Calculated properties

IrTe5 (010) surface (space group C2/m), 4.1 Å film; DFT (r2SCAN) (remark: doubtful); average DOS within approximately ±0.2 eV of the Fermi level 0.315 states/eV per atom
Ni2Y2Se (10-11) surface (space group R-3m), 13.4 Å film; BEEF-vdW; average DOS within approximately ±0.2 eV of the Fermi level 0.846 states/eV per atom; spin polarization near the Fermi level -1.39 %; maximum site-projected spin moment 0.076 μB
In3Se4 (space group R-3m), 2D sheet, 2 layers; DFT-LDA; average DOS within approximately ±0.2 eV of the Fermi level 0.169 states/eV per atom
AgCo3 (11-20) surface (space group P-6m2), 5.2 Å film; DFT (PBEsol); average DOS within approximately ±0.2 eV of the Fermi level 1.040 states/eV per atom; maximum site-projected spin moment 1.886 μB
PdRuSc2 (110) surface (space group P4/mmm), 6.8 Å film; DFT (r2SCAN); average DOS within approximately ±0.2 eV of the Fermi level 0.683 states/eV per atom
Ta8Pt (space group I4/mmm), (100) surface, 14.4 Å film; hybrid DFT (HSE06); average DOS within approximately ±0.2 eV of the Fermi level 0.676 states/eV per atom
rock salt CrN (001) surface (space group Fm-3m), 6.1 Å film; LDA (VWN) (remark: not the ground state); average DOS within approximately ±0.2 eV of the Fermi level 0.922 states/eV per atom; spin polarization near the Fermi level 28.90 %; maximum site-projected spin moment 1.609 μB
Zn5Cu4Ag (110) surface (space group P4/mmm), 4.0 Å film; SG4 (remark: doubtful); average DOS within approximately ±0.2 eV of the Fermi level 0.339 states/eV per atom
InScLa (001) surface (space group P4/nmm), 7.8 Å film; MS-PBEl (remark: doubtful); average DOS within approximately ±0.2 eV of the Fermi level 1.361 states/eV per atom
AlTa3 (001) surface (space group Cmcm), 7.0 Å film; optB88-vdW; average DOS within approximately ±0.2 eV of the Fermi level 1.006 states/eV per atom
GaMg3 (111) surface (space group Pm-3m), 5.0 Å film; r2SCAN-L (remark: doubtful); average DOS within approximately ±0.2 eV of the Fermi level 0.405 states/eV per atom
GaPtCoMn, slab model of the (110) surface, about 8 Å thick, with Ni for the outermost Co; DFT (r2SCAN); average DOS within approximately ±0.2 eV of the Fermi level 0.436 states/eV per atom; spin polarization near the Fermi level -8.04 %; maximum site-projected spin moment 4.158 μB
Hf3Rh2PdAl3 (space group P-62m); hybrid DFT (HSE06); average DOS within approximately ±0.2 eV of the Fermi level 0.358 states/eV per atom
LaIn6 (space group P4/nbm), (101) surface, 7.8 Å film; DFT (PBEsol) (remark: doubtful); average DOS within approximately ±0.2 eV of the Fermi level 0.460 states/eV per atom
Ir3FeRu, slab model of the (001) surface, about 10 Å thick (on the ordered crystal's own axes), with Pd for the outermost Ir; DFT (r2SCAN) (remark: doubtful); average DOS within approximately ±0.2 eV of the Fermi level 1.074 states/eV per atom; spin polarization near the Fermi level -5.33 %; maximum site-projected spin moment 3.037 μB
YbCuBi (space group P63mc); v2-sregTM (remark: doubtful); average DOS within approximately ±0.2 eV of the Fermi level 0.072 states/eV per atom
AgTi2Zr3 (space group P4/mmm); r2SCAN+SOC; average DOS within approximately ±0.2 eV of the Fermi level 1.105 states/eV per atom
Al3ZnMg3Ge2 (space group P-62m); r2SCAN-L; average DOS within approximately ±0.2 eV of the Fermi level 0.232 states/eV per atom
MnTiSc2Si2 (001) surface (space group P-4m2), 14.1 Å film; MS0 (remark: doubtful); average DOS within approximately ±0.2 eV of the Fermi level 0.595 states/eV per atom; spin polarization near the Fermi level -8.79 %; maximum site-projected spin moment 2.450 μB
InAg4Au (100) surface (space group Cmmm), 6.1 Å film; BEEF-vdW (remark: doubtful); average DOS within approximately ±0.2 eV of the Fermi level 0.305 states/eV per atom
Bi2InY, slab model of the (110) surface, about 9 Å thick, with Lu for the outermost Y; MS0 (remark: doubtful); average DOS within approximately ±0.2 eV of the Fermi level 0.483 states/eV per atom
PdPtZrMg (110) surface (space group F-43m), 13.7 Å film; DFT (PBEsol) (remark: doubtful); average DOS within approximately ±0.2 eV of the Fermi level 0.654 states/eV per atom
Bi2In3Sr2 (110) surface (space group C2/m), 14.2 Å film; DFT (PBEsol); average DOS within approximately ±0.2 eV of the Fermi level 0.404 states/eV per atom
MoTaSi (100) surface (space group Pnma), 3.4 Å film; DFT (PBEsol) (remark: doubtful); average DOS within approximately ±0.2 eV of the Fermi level 0.758 states/eV per atom
In2CuNi2, slab model of the (11-20) surface, about 8 Å thick (on the ordered crystal's own axes), with Sn for the outermost In; SOGGA; average DOS within approximately ±0.2 eV of the Fermi level 0.673 states/eV per atom
Bi2LaSb2 (001) surface (space group Cmcm), 4.7 Å film; hybrid DFT (HSE06); average DOS within approximately ±0.2 eV of the Fermi level 0.290 states/eV per atom
Al2NiRh (110) surface (space group Fm-3m), 12.4 Å film; hybrid DFT (HSE06); average DOS within approximately ±0.2 eV of the Fermi level 0.366 states/eV per atom
Zr3O (space group R-3c); DFT (PBEsol); average DOS within approximately ±0.2 eV of the Fermi level 0.441 states/eV per atom
AlNiRhY2 (100) surface (space group Imm2), 4.1 Å film; r2SCAN+rVV10 (remark: doubtful); average DOS within approximately ±0.2 eV of the Fermi level 0.730 states/eV per atom
AgZr2Sc6, slab model of the (10-10) surface, about 15 Å thick (on the ordered crystal's own axes), with Lu for the outermost Sc; DFT (r2SCAN); average DOS within approximately ±0.2 eV of the Fermi level 1.303 states/eV per atom
SnCu5 (space group Cmmm); DFT (PBEsol); average DOS within approximately ±0.2 eV of the Fermi level 0.291 states/eV per atom
ordered InP0.25As0.75 (space group R-3m); DFT-LDA; average DOS within approximately ±0.2 eV of the Fermi level 0.576 states/eV per atom